DFT results

crystal	system	method	remark	isotropic hyperfine coupling constant a_iso for ¹¹⁵In [MHz]	axial hyperfine parameter b for indium-115 (with A∥ = a + 2b) [MHz]
bixbyite indium oxide	Zn-N pair (ZnIn–NO), charge -1, spin 1/2, on the In site with 6 O at a mean 2.19 Å, about C1 symmetry, nucleus: In with 5 O at 2.15 to 2.28 Å and 1 N at 2.16 Å, 2.16 Å from the atom with the most spin	HSE06	the isotropic part lacks core polarization	-191	-3.76